{"compound": "AlCr4", "space_group": "I4/m", "method": "DFT-r2SCAN", "theoretical minimum direct band gap [eV]": 0.40}
{"compound": "ordered BeSe0.5S0.5", "space_group": "R3m", "method": "DFT-r2SCAN", "formation enthalpy [eV atom⁻¹]": -1.06}
{"compound": "Ga7Ni5Y(001) surface", "space_group": "Imm2", "system": "ISPIN = 1", "method": "DFT-r2SCAN", "surface energy per unit area [J/m^2]": 1.35}
{"compound": "CaMnFeGe2", "space_group": "I-4m2", "method": "DFT-r2SCAN", "maximum atomic magnetic moment μ_max [Bohr magnetons]": 3.49, "μ0M [T]": 0.00, "absolute value of the spin polarization at EF [%]": 0.00, "E(lowest non-FM order) − E(FM) [meV per magnetic atom]": -73}